trigonal Ta2C (P-3m1), vacancy-assisted antimony migration, on Ta's site, paired with a vacancy of Ta by r2SCAN (remark: this method missed its lab check) -> activation energy for diffusion with a frozen-in vacancy concentration 3.03 eV
cubic ZrC (Fm-3m), vacancy-assisted nickel migration, on C's site, paired with a vacancy of C by PBEsol on r2SCAN geometries (remark: the same calculation in r2SCAN missed its lab check) -> activation energy for diffusion with a frozen-in vacancy concentration 2.42 eV
cubic IrAl (Pm-3m), vacancy-assisted silicon migration, on Al's site, paired with a vacancy of Al by r2SCAN (remark: this method missed its lab check; the ideal crystal is unstable in this method; an upper bound) -> activation energy for diffusion with a frozen-in vacancy concentration 2.20 eV
orthorhombic Mo2C (Pbcn), vacancy-assisted germanium migration, on Mo's site, paired with a vacancy of Mo, axes a < c < b by optB86b-vdW on r2SCAN geometries (remark: the same calculation in r2SCAN missed its lab check) -> activation energy for diffusion with a frozen-in vacancy concentration 2.32 eV
cubic RuSi (Pm-3m), vacancy-assisted indium migration, on Si's site, paired with a vacancy of Si by PBEsol on r2SCAN geometries (remark: the same calculation in r2SCAN missed its lab check) -> activation energy for diffusion with a frozen-in vacancy concentration 2.23 eV
hexagonal Ti5Si3 (P6_3/mcm), vacancy-assisted potassium migration, on Ti's site, paired with a vacancy of Ti by PBEsol on r2SCAN geometries (remark: the same calculation in r2SCAN missed its lab check) -> activation energy for diffusion with a frozen-in vacancy concentration 2.36 eV
NbN (P-6m2), Au migration by the vacancy mechanism, on Nb's site, paired with a vacancy of Nb by optB86b-vdW on r2SCAN geometries (remark: the same calculation in r2SCAN missed its lab check) -> activation energy for diffusion with a frozen-in vacancy concentration 2.17 eV
hexagonal NbSi2 (P6_222), vacancy-assisted palladium migration, on Si's site, paired with a vacancy of Si by r2SCAN (remark: this method missed its lab check) -> activation energy for diffusion with a frozen-in vacancy concentration 0.64 eV
hexagonal MoC (P-6m2), vacancy-assisted silver migration, on Mo's site, paired with a vacancy of Mo by RPBE on r2SCAN geometries (remark: the same calculation in r2SCAN missed its lab check) -> activation energy for diffusion with a frozen-in vacancy concentration 2.41 eV
orthorhombic IrSi (Pnma), vacancy-assisted tantalum migration, on Ir's site, paired with a vacancy of Ir, axes b < a < c by optB86b-vdW on r2SCAN geometries (remark: the same calculation in r2SCAN missed its lab check; an upper bound) -> activation energy for diffusion with a frozen-in vacancy concentration 2.92 eV
tetragonal MoSi2 (I4/mmm), vacancy-assisted rhodium migration, on Mo's site, paired with a vacancy of Mo by optB86b-vdW on r2SCAN geometries (remark: the same calculation in r2SCAN missed its lab check; may not be converged with the cell's size; an upper bound) -> activation energy for diffusion with a frozen-in vacancy concentration 5.47 eV
Ni2Al3 (P-3m1), Sn migration by the vacancy mechanism, on Al's site, paired with a vacancy of Al by RPBE on r2SCAN geometries (remark: the same calculation in r2SCAN missed its lab check; an upper bound) -> activation energy for diffusion with a frozen-in vacancy concentration 0.60 eV
hexagonal Pd2Si (P-62m), vacancy-assisted tantalum migration, on Pd's site, paired with a vacancy of Pd by optB86b-vdW on r2SCAN geometries (remark: the same calculation in r2SCAN missed its lab check) -> activation energy for diffusion with a frozen-in vacancy concentration 1.43 eV
hexagonal VN (P-6m2), vacancy-assisted yttrium migration, on V's site, paired with a vacancy of V by optB86b-vdW on r2SCAN geometries (remark: the same calculation in r2SCAN missed its lab check; a structure wasn't relaxed in its final electronic state) -> activation energy for diffusion with a frozen-in vacancy concentration 1.63 eV
HfC (Fm-3m), In migration by the vacancy mechanism, on C's site, paired with a vacancy of C by RPBE on r2SCAN geometries (remark: the same calculation in r2SCAN missed its lab check) -> activation energy for diffusion with a frozen-in vacancy concentration 3.31 eV
cubic NiAl (Pm-3m), vacancy-assisted silicon migration, starting from Si on Ni's site and a vacancy of Ni, whose lowest pair has Si moved to Al's site by PBEsol on r2SCAN geometries (remark: the same calculation in r2SCAN missed its lab check; an upper bound) -> activation energy for diffusion with a frozen-in vacancy concentration 1.90 eV
tetragonal Ru2Al3 (I4/mmm), vacancy-assisted iron migration, on Ru's site, paired with a vacancy of Ru by optB86b-vdW on r2SCAN geometries (remark: the same calculation in r2SCAN missed its lab check; an upper bound) -> activation energy for diffusion with a frozen-in vacancy concentration 2.82 eV
NiSi2 (Fm-3m), W migration by the vacancy mechanism, on Ni's site, paired with a vacancy of Ni by PBEsol on r2SCAN geometries (remark: the same calculation in r2SCAN missed its lab check) -> activation energy for diffusion with a frozen-in vacancy concentration 3.17 eV
tetragonal WSi2 (I4/mmm), vacancy-assisted beryllium migration, on Si's site, paired with a vacancy of Si by RPBE on r2SCAN geometries (remark: the same calculation in r2SCAN missed its lab check; may not be converged with the cell's size) -> activation energy for diffusion with a frozen-in vacancy concentration 0.99 eV
TaB2 (P6/mmm), Fe migration by the vacancy mechanism, on Ta's site, paired with a vacancy of Ta by RPBE on r2SCAN geometries (remark: the same calculation in r2SCAN missed its lab check; an upper bound) -> activation energy for diffusion with a frozen-in vacancy concentration 4.73 eV
orthorhombic NiSi (Pnma), vacancy-assisted osmium migration, on Ni's site, paired with a vacancy of Ni, axes b < a < c by optB86b-vdW on r2SCAN geometries (remark: the same calculation in r2SCAN missed its lab check) -> activation energy for diffusion with a frozen-in vacancy concentration 2.94 eV
tetragonal NbAl3 (I4/mmm), vacancy-assisted indium migration, on Al's site, paired with a vacancy of Al by PBEsol on r2SCAN geometries (remark: the same calculation in r2SCAN missed its lab check) -> activation energy for diffusion with a frozen-in vacancy concentration 0.72 eV
hexagonal TaSi2 (P6_222), vacancy-assisted iridium migration, on Si's site, paired with a vacancy of Si by r2SCAN (remark: this method missed its lab check) -> activation energy for diffusion with a frozen-in vacancy concentration 0.62 eV